DFT results

* orthorhombic La2GaTe (space group Cmcm, #63): HSE computed E_gap 0.0 eV
* VIrCo (space group P63/mmc), +1.5% biaxial strain in the (0001) plane: SG4 computed E_gap 0.0 eV
* HfGeO4 (space group I41/a): DD-r2SCANH+SOC computed E_gap 7.2 eV
* Ti3Mo4 (space group R3m): r²SCAN computed E_gap 0.0 eV
* C11b Cr2Al (space group I4/mmm, #139), -1.6% (110) biaxial strain: PBEsol+DMFT computed E_gap 0.0 eV
* hexagonal Ag4Pt2GaGe (space group P-6m2, #187), using the Mg4Pt2GaGe cell parameters: r²SCAN computed E_gap 0.0 eV
* rhombohedral MgGa2HfO6 (space group R3, #146), +2.4% strain along the [11-20] axis, no transverse cell relaxation: r2SCANh+SOC computed E_gap 5.0 eV
* orthorhombic Ca2RuIrGaSi (space group Pmm2, #25): LDA computed E_gap 0.0 eV